Ba5In2Sn in Fmmm, Sb substituting for Sn, 1 in 4 by DFT (PBEsol) => density of states within about 0.4 eV of the Fermi energy 1.046 states/eV per atom
SrGeF6(110) surface in Fm-3m, #225, 8.9 Å film by HISS => computed VBM–CBM gap 7.86 eV